{"formula": "the transition state of the gas-phase abstraction Si(CH3)3(N(CH3)2) + CF3 → Si(CH3)3(N(CH2)(CH3)) + CHF3", "case": "doublet path", "xc": "ωB97X-D3(BJ)", "magnitude of the imaginary wavenumber [1/cm]": 938, "Hirshfeld partial charge summed over the first reactant's atoms [e]": 0.09, "integrated spin density on the atoms of reactant 1": 0.40}
{"formula": "silanol-terminated SiO2 (α-cristobalite, (101) face) with 4.9 single ≡Si–OH sites per nm²", "case": "surface O atom (bonded to Si, and to Cr of the adsorbate; 0.1 Å above the adsorbate-free surface's top heavy atom) beside the adsorbed product of the step O-CrO2Cl* + H2O → O-CrO2(OH)* + HCl (earlier: CrO2Cl2 binds at O-H and loses Cl as HCl), coverage 0.61 per nm²", "xc": "r2SCAN ΔSCF on r2SCAN+rVV10 geometries", "remark": "its lab check passed, but had no case like this; the product may have lower forms", "O 1s BE (vs. E_vac of the adsorbate-free surface, one-point calibration to experiment) [eV]": 537.60, "O 1s CLS relative to the substrate component [eV]": -0.37, "O 1s CLS in the initial-state approximation, relative to the substrate peak [eV]": 0.44, "ΔBE_final(O 1s) vs. substrate peak [eV]": -0.81}
{"formula": "a-CaMgSi2O6", "case": "one H2O molecule, at one cell's bottleneck, centred 1.93 Å from the nearest atom of the undisturbed glass, closest contact H to O 1.53 Å", "xc": "r2SCAN+rVV10", "remark": "not checked against measurements; a learned potential made the glass; bonds of the glass change; for the intact gas, which may also react with the glass; a lower path may be missing", "Ea for permeation (highest transition state on the easiest route through the glass vs. the free gas) [eV]": 0.23, "migration barrier from the lowest-energy site to the highest saddle point on the most favorable path through the glass [eV]": 1.56, "ΔZPE (permeation barrier) [eV]": 0.10}
{"formula": "MFM capacitor at V = 0 (film: Pca21 HfO2 (001), both electrodes: Mo (110))", "case": "8 cation planes thick, bcc Mo strained to fit the film, abrupt single-domain model, polarization counted from cubic fluorite, with 1/2 N added for each outermost cation at its top interface", "xc": "r2SCAN+rVV10", "remark": "not checked against measurements; such voltages were far off in lab checks, mostly with the wrong sign", "top-minus-bottom electron barrier asymmetry at D = 0, expressed as a voltage [V]": -0.23}
{"formula": "(0001) surface of fluorinated α-Al2O3, 10.2 F atoms/nm²", "case": "reaction Al(OCH3)* + 2 F* → Al vacancy + AlF2(OCH3)(g) at a top Al atom (originally bonded to 3 F and 3 O), in a rebuilt form of the surface, 1.37 nm² cell", "xc": "r2SCAN+rVV10", "remark": "not checked against measurements; the surface has many rebuilt forms, and lower ones may exist", "E_des of the etch product [eV]": 5.79}
{"formula": "monoclinic ZrO2", "case": "N_O-Ti_Zr pair, charge +2, spin 1/2, on the O site with 3 Zr at a mean 2.09 Å, about C1 symmetry, nucleus: Ti with 6 O at 1.92 to 2.28 Å and 1 N at 2.02 Å, part of the defect, 2.02 Å from the atom with the most spin", "xc": "DD-PBE0 on HSE06 geometries", "remark": "transition-metal guests' couplings missed their lab check; much of the isotropic part may be the PAW potential's error; the orbital term is left out, and may be large", "isotropic part of the ⁴⁷Ti hyperfine tensor [MHz]": 1.13}
{"formula": "c-Si", "case": "Sb_Si-Se_Si pair, charge 0, spin 1/2, about C3v symmetry, nucleus: Sb with 3 Si at 2.54 to 2.55 Å, part of the defect, 3.94 Å from the atom with the most spin", "xc": "PBEsol on HSE06 geometries", "remark": "probably depends on the cell's size; rough, as it's sensitive to the k-mesh; the isotropic part lacks core polarization; in a test radical the isotropic part was over 25% off the all-electron value", "¹²¹Sb isotropic hyperfine parameter a [MHz]": 194, "anisotropic ¹²¹Sb hyperfine constant b (A∥ = a + 2b) [MHz]": 1.39}
{"formula": "decomposition of surface-bound H2O2 to surface-bound OOH and H on Ir(111) with 2.9 coadsorbed CH2CHCH2 per nm²", "case": "1.03 nm² cell", "xc": "harmonic transition-state theory on r2SCAN+rVV10//rev-vdW-DF2", "remark": "the same calculation in rev-vdW-DF2 missed its lab check on clean surfaces' barriers; an adsorbed state may be short-lived", "300 °C reverse rate constant per site at unit coverages, log10(k/s⁻¹)": 6.3}
{"formula": "gaseous PtCl2(CO)", "case": "name: carbonyldichloroplatinum", "xc": "G0W0@ωB97X-D3(BJ)//ωB97X-D3(BJ)", "remark": "not checked against measurements", "binding energy of the occupied level numbered 7 from the HOMO, degenerate sets counted once [eV]": 13.4, "binding energy of the occupied level numbered 8 from the HOMO, degenerate sets counted once [eV]": 14.3, "binding energy of the occupied level numbered 9 from the HOMO, degenerate sets counted once [eV]": 14.9, "binding energy of the occupied level numbered 10 from the HOMO, degenerate sets counted once [eV]": 17.9, "binding energy of the occupied level numbered 11 from the HOMO, degenerate sets counted once [eV]": 18.8, "binding energy of the occupied level numbered 12 from the HOMO, degenerate sets counted once [eV]": 21.3}
{"formula": "a shorted capacitor of tetragonal (P4mm) PbZr0.5Ti0.5O3 (001) between Ir-ended IrAl(001) electrodes", "case": "16 cation planes thick, ending in (Zr,Ti)O2 below and PbO above, ordered alloy, CsCl-type IrAl strained to fit the film, abrupt single-domain model, at the bottom electrode", "xc": "r2SCAN+rVV10", "remark": "this method missed its lab check; the electrode is strained by up to 5.7%; sensitive to the k-mesh; carriers spilled into the film in r2SCAN+rVV10, so barriers and fields reflect a pinned band edge, not the interface; includes any change in the interface's bonding", "electron barrier change ΔΦn upon polarization switching (away from the electrode minus toward it) [eV]": 1.51, "effective screening length λ_eff [angstrom]": 0.087}
{"formula": "Ge(111) whose top Ge atoms each carry one H, after 14.4 O per nm² have adsorbed", "case": "reaction H2O(g) → O(surface) + H2(g), 1.25 nm² cell", "xc": "RPBE//r2SCAN+rVV10", "remark": "r2SCAN+rVV10 missed its lab check on metals; a rebuilt layer, which a real surface needn't reach", "coverage-averaged reaction energy, 0 → this coverage [eV]": 0.23}
{"formula": "amorphous In2O3", "case": "O atom (bonded to 4 In; to 3 In without the defect; 3.97 Å from the defect) at interstitial H (charge -1; as a hydroxyl; nearest metals In at 2.4 Å, In at 2.5 Å, In at 2.7 Å, In at 2.9 Å and In at 2.9 Å)", "xc": "LAK on r2SCAN geometries", "remark": "such values missed their lab check; a learned potential made the glass; it may ionize in a larger cell; metals trap two of the electrons, and in HSE06 such forms are almost never as stable as charge +1; includes a lasting rearrangement of the glass", "¹⁷O quadrupole coupling C_Q (eQV_zz/h) [MHz]": 3.10}
{"formula": "amorphous Ga-Zn oxide (Ga:Zn = 1:1)", "case": "Zn atom (bonded to 4 O; 3.99 Å from the defect) at an O vacancy (charge 0; the missing O was bonded to 2 Ga and 1 Zn; nearest metals Ga at 1.6 Å, Zn at 1.7 Å, Ga at 2.8 Å, Zn at 3.0 Å and Ga at 3.2 Å)", "xc": "HSE06 on r2SCAN geometries", "remark": "such values missed their lab check; a learned potential made the glass", "⁶⁷Zn quadrupolar coupling constant C_Q [MHz]": 35.5}
{"formula": "α-GaN", "case": "Ge_Ga-N_i pair, in its lowest form at each charge", "xc": "HSE06", "remark": "the pair may not be bound; not checked against measurements", "charge-state transition level (+2/+1) referenced to the VBM [eV]": 1.14, "pressure coefficient of the (+2/+1) charge transition level with respect to the valence band edge [meV/GPa]": -11, "∂(E_CBM − ε(+2/+1))/∂P [meV/GPa]": 49}
{"formula": "surface-fluorinated monoclinic HfO2(001) bearing 7.6 bridging fluorine atoms per square nanometer", "case": "surface O atom (bonded to H and 2 Hf; 0.1 Å below the adsorbate-free surface's top heavy atom) beside reacted HBr (split into Br (on Hf) and H (on O)), coverage 0.95 per nm²", "xc": "r2SCAN ΔSCF on r2SCAN+rVV10 geometries", "remark": "its lab check passed, but had no case like this; one of several forms of this termination; the surface is metastable, as it has a lower form; other products may be lower", "O 1s BE (vs. E_vac of the adsorbate-free surface, one-point calibration to experiment) [eV]": 537.84, "O 1s CLS relative to the substrate component [eV]": 1.40, "O 1s CLS in the initial-state approximation, relative to the substrate peak [eV]": 0.40, "ΔBE_final(O 1s) vs. substrate peak [eV]": 1.00}
{"formula": "the reactant complex of the gas-phase protolysis Rh(EtCp)(cod) + HCl → Rh(cod)Cl + EtCpH", "case": "singlet; EtCpH: 1-ethylcyclopentadiene, cod: 1,5-cyclooctadiene", "xc": "r2SCAN-D4//ωB97X-D3(BJ)", "remark": "not checked against measurements", "H(298 K) − ΣH(free reactants, 298 K) [kJ/mol]": -30.9}
{"formula": "2H-MoS2", "sg": "P63/mmc", "case": "N on S's site next to O on S's site, 2H polytype, at the measured lattice, charge -1, C3v symmetry, local vibrational mode: the highest of 3, shared by the defect's N and O", "xc": "r2SCAN", "ω_harm [1/cm]": 696, "ν̃_harm (¹⁴N → ¹⁵N at the defect's N) [1/cm]": 684, "harmonic frequency ω with the defect oxygen atom labeled as ¹⁸O instead of ¹⁶O [1/cm]": 681}
{"formula": "gas-phase reaction Hf(MeCp)2(CH3)2 + Si(O)(OSiH3)2 → Hf(OSi(OSiH3)2(cyclo[C(CH3)CHCHCHCH]))(MeCp)(CH3)2", "case": "second reactant: a molecular model of a silanone, which is an Si=O; surface modeled: silica", "xc": "ωB97X-D3(BJ)", "partial charge on the product's hafnium atom (Hirshfeld scheme) [e]": 0.67, "q_Hirshfeld(Si) at the reaction site in the product [e]": 0.54}
{"formula": "reaction Rh(CH2CHCHCH2)(Cp)* → Rh(CH2CHCCH2)(Cp)* + H* on Rh(211) precovered with 7.3 CO per nm²", "case": "1.78 nm² cell", "xc": "optB88-vdW//rev-vdW-DF2", "remark": "the same calculation in rev-vdW-DF2 missed its lab check on clean surfaces' barriers; it binds differently on the clean surface", "difference in gas-referenced transition-state energy between the covered and clean surfaces (covered − clean) [eV]": 0.38}
{"formula": "CH3CH2I* → C2H5* + I* on Ru(0001) at a MeCp precoverage of 1.9 nm⁻²", "case": "1.59 nm² cell", "xc": "r2SCAN+rVV10//rev-vdW-DF2", "remark": "not checked against measurements", "reaction energy E_rxn, non-interacting separate adsorbates [eV]": -1.88}
{"formula": "zinc-blende GaAs", "sg": "No. 216", "case": "Ga_As, net spin 0 μB at charge 0 and 1 μB at charge -1", "xc": "DD-r2SCAN + one-dimensional multiphonon theory with HSE06 coupling", "remark": "the spin is unsure; such values missed their lab check badly, and real capture can be far faster", "direct multiphonon electron capture cross-section at room temperature, charge state 0 [cm²]": 4.7e-19}
{"formula": "interstitial Ga in amorphous MoN", "case": "relaxed from the largest voids, mean over sites", "xc": "r2SCAN", "remark": "a learned potential made the glass", "net Bader charge on Ga in the relaxed resting position [e]": 0.69, "volume of the Bader basin of Ga at its resting site [Å3]": 13.1, "magnetic moment of Ga at rest [μ_B]": 0, "shortest Ga–X distance (X = any atom), relaxed geometry [angstrom]": 1.98}
{"formula": "amorphous HfO2 between Ti3AlC(001) electrodes", "case": "O atom (bonded to 2 Hf at 1.91 to 1.99 Å with an angle of 122°; 2.2 Å from the defect's centre; 2.3 Å into the amorphous HfO2 from the electrode's outer plane) at a Ti vacancy (in the electrode's outer plane) in a stack", "xc": "PBEsol ΔSCF on r2SCAN geometries", "remark": "atoms' shifts narrowly missed their lab check; one small model of the interface; the stack's own moments are left out", "ΔBE (O 1s, same atom, with defect minus without) [eV]": -0.39, "initial-state component of the O 1s CLS vs. the same atom in the defect-free cell [eV]": -0.62, "core-hole screening contribution to the O 1s shift with respect to the same atom in the absence of the defect [eV]": 0.23}
{"formula": "CH2CHCCH adsorbed on the Si/Ti termination of Ti5Si3(0001)", "xc": "rev-vdW-DF2", "remark": "the program warned about an electronic state", "smallest bond length between C of the adsorbate and Si of the surface [angstrom]": 1.94, "smallest bond length between C of the adsorbate and Ti of the surface [angstrom]": 2.16, "longest intra-adsorbate C-H bond length [angstrom]": 1.10, "longest intra-adsorbate C-C bond length [angstrom]": 1.46}